DFT results

Task: estimate the GGA-PBEsol result for the (100) surface plane of Nb-Au compound Nb5Au (space group Cmmm, no. 65) (thickness t = 6.9 Å).
Answer: surface energy 2.39 J m-2

Task: estimate the HSE result for Au replacing Nb in fergusonite lutetium niobate (1 out of 4).
Answer: substitutional energy 12.71 eV

As measured, SiC (P63mc) has a band gap of 3.03 eV (6H, 0 K, indirect).
Q: What does PBE0 give for 6H-silicon carbide?
A: The calculated largest energy gap near the Fermi level is 3.649 eV and the calculated HOMO-LUMO gap is 3.649 eV.

Task: estimate the r2SCAN+D3(BJ) result for Ra2ScSbO6 (space group Fm-3m, no. 225).
Answer: static relative permittivity 19.4

Q: What does rev-vdW-DF2 give for the neutral Se self-interstitial in HfPt4Se10 (hafnium platinum selenide) (space group P-3m1, no. 164) (periodic cell with 45 atoms)?
A: The average DOS within approximately ±0.4 eV of the Fermi level is 0.224 states/eV per atom.

Task: estimate the DFT-LDA result for Au (space group Fm-3m).
Answer: average DOS within approximately ±0.4 eV of the Fermi level 0.292 states/eV per atom

Q: What does PET-MAD-S 1.6 (machine-learned potential) give for the neutral N self-interstitial in Hf2AlN MAX phase (pure-element reservoirs, 32-atom supercell)?
A: The defect formation energy is -1.02 eV.

Q: What does BEEF-vdW give for the (100) surface plane of Sr-Zn-In-Sn compound SrZnIn2Sn (space group I4mm, no. 107) (thickness t = 9.5 Å)?
A: The calculated band gap is 0.00 eV.

Task: estimate the optPBE-vdW result for the (111) surface plane of L12 TaRh3 (thickness t = 6.7 Å).
Answer: average DOS within approximately ±0.2 eV of the Fermi level 1.020 states/eV per atom

Task: estimate the LC-ωPBE+SOC result for a neutral missing Ge atom (site 3 of 3) in Si6CGe5 (space group P1, no. 1) (periodic cell with 36 atoms).
Answer: calculated largest energy gap near the Fermi level 2.983 eV and calculated HOMO-LUMO gap 2.983 eV

Task: estimate the HSE result for Pu2O2ICl (space group P4mm, no. 99).
Answer: highest spin moment of any atom 4.367 μ_B

Q: What does SevenNet-l3i5 (machine-learned potential) give for the (100) surface plane of Nb-Pd compound NbPd8 (space group I4/mmm, no. 139) (thickness t = 16.5 Å)?
A: The surface energy is 1.47 J m-2.

Q: What does DFT-LDA give for the (001) surface plane of Y-Ir-Ga compound YIrGa (space group Pnma, no. 62) (thickness t = 11.5 Å)?
A: The vacuum work function is 2.76 eV.

Task: estimate the HSE result for SnGe13C2 (space group Cm).
Answer: average DOS within approximately ±0.4 eV of the Fermi level 0.066 states/eV per atom

Q: What does PET-OMat-S (machine-learned potential) give for Sn replacing In in Mg-La-Ag-In compound MgLaAgIn (space group F-43m, no. 216) (1 out of 8)?
A: The substitutional energy is -0.39 eV.

Q: What does optB88-vdW give for a neutral missing In atom (site 1 of 4) in In4Al2N5As (space group Cm, no. 8) (pure-element reservoirs, 36-atom supercell) (remark: doubtful: it includes the strain energy of another functional's geometry)?
A: The defect formation energy is 2.94 eV.